Calculated properties

Mn in place of W at the WSi2(110) (tetragonal) / TiN(111) (Ti-terminated) coincidence interface, one solute atom per 0.71 nm², with TiN strained 1.2% and 0.4% to fit a 4:9 surface-cell match at 0.2° rotation by DFT-r2SCAN (remark: not checked against measurements; an idealized interface, with no sites tried inside the TiN; the conductor would break within itself first) → E_seg^surf for solute left on TiN after separation (reference: substitutional site in bulk WSi2, negative if bound) 0.61 eV
W substituting for Si at the coincidence interface of tetragonal WSi2(110) with Si-terminated 3C-SiC(111), one antisite atom per 0.71 nm², matched at 4:9 surface cells, rotated by 0.2°, SiC strained by -1.7% and -2.5% by DFT-r2SCAN (remark: not checked against measurements; an idealized interface, with no sites tried inside the SiC; includes a transfer of charge that parted faces wouldn't have) → free-surface segregation energy from a substitutional site in bulk WSi2 (negative if bound) (antisite atom on the SiC fracture surface) -0.57 eV